At the optB86b-vdW level, a substitutional Au impurity at the Cu site (AuCu) in monoclinic lithium copper rhodium oxide (Li2CuRhO4) (space group P2/m, monoclinic) (on 1 of 4 sublattice sites) (remark: doubtful: it includes the strain energy of another functional's geometry) shows an energy of substitution of 1.64 eV.

According to PBEsol, a substitutional Cr impurity at the Mn site (CrMn) in hexagonal niobium manganese sulfide (Nb3MnS6) (space group P6322, hexagonal) (on 1 of 4 sublattice sites) has an energy of substitution of -0.36 eV.

At the PET-OMat-S (machine-learned potential) level, a substitutional In impurity at the Mg site (InMg) in tetragonal magnesium scandium zirconium carbide (MgScZr2C) (space group P4/mmm, tetragonal) (on 1 of 8 sublattice sites) shows an energy of substitution of -1.45 eV.

At the r2SCAN level, a substitutional N impurity at the O site (NO) in cubic sodium platinum oxide (NaPt3O4) (space group Pm-3n, cubic) (on 1 of 16 sublattice sites) shows an energy of substitution of 2.52 eV.

At the r2SCAN level, a substitutional Ni impurity at the In site (NiIn) in delafossite copper indium oxide (on 1 of 7 sublattice sites) shows an energy of substitution of 1.91 eV.

According to r²SCAN+SOC, a substitutional Zn impurity at the Al site (ZnAl) in orthorhombic In2AlBP4 (space group Amm2, orthorhombic) (on 1 of 4 sublattice sites) has an energy of substitution of 1.30 eV.

According to PET-MAD-S 1.6 (machine-learned potential), Ga substituting for Zn (next to 8 Zn) in YScZn6 (space group P4/mmm) (1 in 24) has an energy of substitution of 0.02 eV.

At the LDA level, a substitutional As impurity at the Ge site (AsGe) in monoclinic GeSi7 (space group P2/c, monoclinic) (on 1 of 4 sublattice sites) (remark: doubtful: it includes the strain energy of another functional's geometry) shows an energy of substitution of 0.35 eV.

At the MACE-MPA-0 (machine-learned potential) level, a substitutional Au impurity at the Si site (AuSi) in chalcopyrite magnesium silicon arsenide (on 1 of 8 sublattice sites) shows an energy of substitution of 1.65 eV.

At the PBEsol level, a substitutional Bi impurity at the Zn site (BiZn) (site 2 of 6) in rhombohedral cadmium zinc sulfide (CdZn6S7) (space group R3m, rhombohedral) (on 1 of 18 sublattice sites) shows an energy of substitution of 3.01 eV.

At the r2SCAN level, a substitutional P impurity at the Se site (PSe) in monoclinic YAgSSe (space group P21, monoclinic) (on 1 of 8 sublattice sites) shows an energy of substitution of 2.27 eV.

According to PBEsol, a substitutional Se impurity at the As site (SeAs) (site 5 of 5) in orthorhombic In8PAs7 (space group Pmm2, orthorhombic) (on 1 of 14 sublattice sites) has an energy of substitution of -0.11 eV.

At the PBEsol level, a substitutional Pd impurity at the Zr site (Pd_Zr) in cubic ZrV2O7 (zirconium vanadate) (space group Pa-3, cubic) (on 1 of 4 sublattice sites) shows an energy of substitution of 10.45 eV.

According to LAK, a substitutional Te impurity at the P site (TeP) in chalcopyrite cadmium germanium phosphide (space group I-42d, tetragonal) (on 1 of 16 sublattice sites) (remark: doubtful: it includes the strain energy of another functional's geometry) has an energy of substitution of 1.26 eV.

According to r²SCAN+rVV10, a substitutional Co impurity at the Ru site (CoRu) in hexagonal RuIr3 intermetallic (space group P63/mmc, hexagonal) (on 1 of 6 sublattice sites) has an energy of substitution of 0.05 eV.

According to PBEsol, a substitutional Br impurity at the Te site (BrTe) (site 2 of 2) in tetragonal cesium potassium sodium telluride (CsKNa2Te2) (space group P4mm, tetragonal) (on 1 of 8 sublattice sites) has an energy of substitution of 0.10 eV.

At the PET-OMat-S (machine-learned potential) level, a substitutional Al impurity at the Ge site (AlGe) in tetragonal strontium ruthenium germanide (SrRu2Ge2) (space group I4/mmm, tetragonal) (on 1 of 10 sublattice sites) shows an energy of substitution of 0.57 eV.

According to PBEsol, a substitutional Pt impurity at the Mo site (PtMo) in Mo2GaC MAX phase (space group P63/mmc, hexagonal) (on 1 of 16 sublattice sites) has an energy of substitution of 1.05 eV.

At the SOGGA level, Ir substituting for Ni in B2 NiAl (space group Pm-3m) (1 in 16) shows an energy of substitution of -0.35 eV.

At the HSE06+D3(BJ) level, a substitutional Se impurity at the Te site (SeTe) (site 3 of 3) in monoclinic Hf4S5Te3 (space group Pm, monoclinic) (on 1 of 6 sublattice sites) shows an energy of substitution of -0.78 eV.

At the WC level, a substitutional W impurity at the Zr site (WZr) (12-fold site) in monoclinic zirconium copper silicide (Zr3Cu4Si4) (space group C2/m, monoclinic) (on 1 of 9 sublattice sites) (remark: doubtful: it includes the strain energy of another functional's geometry) shows an energy of substitution of 2.69 eV.

According to MACE-MPA-0 (machine-learned potential), a substitutional Ta impurity at the In site (TaIn) in damiaoite (PtIn2) (on 1 of 16 sublattice sites) has an energy of substitution of 0.63 eV.

According to rev-vdW-DF2, a substitutional Zr impurity at the Hf site (ZrHf) (4-fold site) in trigonal hafnium palladium arsenide (Hf6PdAs2) (space group P31m, trigonal) (on 1 of 18 sublattice sites) (remark: doubtful: it includes the strain energy of another functional's geometry) has an energy of substitution of 0.01 eV.

According to PBEsol, a substitutional Bi impurity at the Pb site (BiPb) in cubic lead aluminum niobium oxide (Pb2AlNbO6) (space group Fm-3m, cubic) (on 1 of 8 sublattice sites) has an energy of substitution of 1.74 eV.

According to HSE06, a substitutional vanadium impurity at the Hf site in rhombohedral Hf2CSn (space group R-3m, rhombohedral) (on 1 of 14 sublattice sites) has an energy of substitution of 1.30 eV.

According to PBEsol, Nb substituting for Ta in TaPt9Cu2 (space group P4/mmm) (1 in 4) has an energy of substitution of 0.23 eV.

According to r²SCAN+SOC, a substitutional Sr impurity at the Hf site (SrHf) (13-fold site) in tetragonal hafnium telluride (Hf5Te4) (space group I4/m, tetragonal) (on 1 of 15 sublattice sites) (remark: doubtful: it includes the strain energy of another functional's geometry) has an energy of substitution of 0.68 eV.

At the PBEsol level, As substituting for S in a sheet of TaSSe (1 in 12) (remark: doubtful) shows an energy of substitution of 2.14 eV.

According to HSE06, a substitutional Sb impurity at the P site (SbP) (site 1 of 2) in monoclinic Al3PAs2 (space group Pm, monoclinic) (on 1 of 8 sublattice sites) (remark: doubtful: it includes the strain energy of another functional's geometry) has an energy of substitution of 1.16 eV.

According to SevenNet-l3i5 (machine-learned potential), a substitutional Nb impurity at the Zr site (NbZr) in rhombohedral Mg3Zr2 intermetallic (space group R-3m, rhombohedral) (on 1 of 14 sublattice sites) has an energy of substitution of 0.54 eV.

At the r2SCAN level, a substitutional Cd impurity at the Ga site (CdGa) in trigonal Sc3NiGa2Al3 intermetallic (space group P31m, trigonal) (on 1 of 6 sublattice sites) shows an energy of substitution of 1.39 eV.

According to BLYP, P substituting for Si in Ge5Si (space group P31m) (1 in 6) (remark: doubtful: it includes the strain energy of another functional's geometry) has an energy of substitution of 0.17 eV.